| crystal | space group | theory | remark | energy of mixing from Pt and Au in the Fm-3m structure [meV/atom] |
|---|---|---|---|---|
| Au1 Pt1 | P4/mmm | PBE | doubtful: it includes the strain energy of another functional's geometry | 76.38 |
| L12 PtAu3 | - | AM05 | doubtful: it includes the strain energy of another functional's geometry | 39.11 |
| Au1 Pt3 | Pm-3m | WC | doubtful: it includes the strain energy of another functional's geometry | 58.23 |